Compound, Case, Method, Remark, "EFS − E(site⁰) − E(HF, gas) [eV]"
an O vacancy near the interface of HfO2/SiO2 on Si0.75Ge0.25(001) strained to Si, "0.7 Å into the amorphous SiO2 from interface 1, the upper (001) face of Si0.75Ge0.25 against SiO2, total charge 0, reaction: Si-Si + HF → Si-F + H-Si", r2SCAN+rVV10, one path at one site in one model; the products have a lower arrangement; not checked against measurements, -2.09